First-principles data

Within rev-vdW-DF2//r2SCAN+rVV10, the etch step (*CH2)Si(CH3)3 + HCl(g) → *CH3 + SiCl(CH3)3(g) (HCl breaking the last Si-C back bond) on SiO2(101) surface in the α-cristobalite phase with a silanol number of 4.9 OH/nm² (single silanols) (simulation cell of 1.63 nm²) (remark: not checked against measurements) is found to have an E_ads = E(surface + reactant) − E(surface) − E(reactant) of -0.30 eV, a reaction energy ΔEr (free reactants → free products) of -0.85 eV, a reaction energy from separated reactants to separated products at the most favorable site found of -0.91 eV, a reaction energy before product desorption (relative to isolated reactants) of -1.43 eV and a desorption energy of the gas-phase product of 0.58 eV.
Within rev-vdW-DF2//r2SCAN+rVV10, the reaction BCl3(g) → BCl2* + Cl* (dissociative adsorption) at the two atoms of one dimer (bare Ge and bare Ge) on otherwise H-covered Ge(001) with a (2×1) reconstruction (A = 2.56 nm² per surface cell) (remark: not checked against measurements) is found to have an adsorption energy before reaction, E(adsorbed) − E(separated) of -0.58 eV and an overall reaction energy, from the separated reactants to the product of -1.25 eV.
Within r2SCAN+rVV10, the ligand transfer F* + TaCl5 → Cl* + TaFCl4, which hands Cl to a top Al atom (originally bonded to 3 O and 3 F) on (0001) surface of fluorinated α-Al2O3, 15.3 F atoms/nm² (surface area of 1.37 nm² per cell) (remark: not checked against measurements) is found to have an E_ads of the reactant prior to reaction (more negative = stronger binding) of -0.36 eV and a reaction energy from the separated reactants to the separated products, in the surface's lowest form found of 0.84 eV.
The etch step (*N)SiCl3 + Cl2(g) → *NCl + SiCl4(g) (Cl2 breaking the last Si-N back bond; once the site has reacted with 2 HCl) on (0001) surface of β-Si3N4 terminated by Cl (6.0 nm⁻²) and NH (6.0 nm⁻²) (simulation cell of 1.50 nm²) was studied in HSE06-D3(BJ)//r2SCAN+rVV10 (remark: not checked against measurements; includes the strain of a crowded layer), where its E_ads = E(surface + reactant) − E(surface) − E(reactant) equals -0.24 eV, its reaction energy ΔEr (free reactants → free products) equals -0.64 eV, its reaction energy before product desorption (relative to isolated reactants) equals -1.07 eV and its desorption energy of the gas-phase product equals 0.44 eV.